PET-MAD-S 1.6 (machine-learned potential) predicts that Ga2NAs (Cm, No. 8) has an atomic volume of 16 Å³/atom. MACE-MPA-0 (machine-learned potential) gives vacancy-ordered double perovskite Cs2PdI6 an atomic volume of 45 Å³/atom. DFT (r2SCAN) predicts that MgZnSi2O6 (R3) has an E_f of -2.7 eV/atom. DFT-PBEsol gives B2NP (R3m, No. 160) (+2.4% uniaxial strain along [0001]) a calculated band-gap energy of 0.0 eV. rev-vdW-DF2 predicts that ZrPdSe4 (P2/m) (-2.4% uniaxial strain along [001]) has an average DOS within approximately ±0.2 eV of the Fermi level of 0.327 states/eV per atom, a strain energy of 2.338 meV per atom and an applied uniaxial stress (σ > 0 for tension) of -1.233 GPa. revPBE predicts that cubic CsO4Cl (F-43m) (+1.2% biaxial strain in the (111) plane) has a strain energy of 0.294 meV per atom and a mean in-plane normal stress in the tension-positive convention of 0.166 GPa. GFN1-xTB (tight binding) gives Ti2CN (R-3m, No. 166) (+2.25% biaxial strain in the (0001) plane) a strain energy of 13.60 meV per atom and a mean in-plane normal stress in the tension-positive convention of 9.415 GPa. DFT-PBE predicts that a sheet of SnS2 (on the lattice of PtS2) has an E_vac − E_CBM of 5.0 eV. SCAN predicts that GaTaO4 (Cmc21, No. 36) (remark: doubtful: it includes the strain energy of another functional's geometry) has an E_f of -2.5 eV/atom. DFT-PBE predicts that Hf2SiO (R-3m, No. 166) has a mean Fermi velocity ⟨vF⟩ of 3.543 10⁵ m/s. DFT (r2SCAN) predicts that TiSi (Cmmm, No. 65) has an atomic volume of 14 Å³/atom. PBE0@PBE predicts that a sheet of In2SeS (remark: doubtful) has an IP of 7.1 eV. HSE06@PBE predicts that Mg2CdZnO4 (P4/mmm, No. 123) (+2% biaxial strain in the (110) plane) has a calculated band-gap energy of 1.7 eV. DFT-PBEsol gives Pb2ZrTiO6 (Imm2, No. 44) an atomic volume of 13 Å³/atom. DFT-PBEsol gives La2PbSnO6 (R-3, No. 148) (on the lattice of La2PbTiO6) a mean nearest-neighbour distance of 2.137 Å and a mean Sn-site bond distance (CN = 6) of 2.048 Å. SCAN gives Y4As2Te3 (P-43m) (remark: doubtful: it includes the strain energy of another functional's geometry) an E_f of -1.0 eV/atom.